Computed values

With r2SCAN+rVV10, we obtain for single Sc atom on S-deficient freestanding monolayer 1T-HfS2, with a closest pair of S atoms removed from the top and bottom surfaces (at the energy maximum along the penetration reaction coordinate) (remark: the spin state depends on the k-mesh) a Hirshfeld atomic spin moment, Sc of 0.17 μ_B and a N↑ − N↓ of 1 μ_B.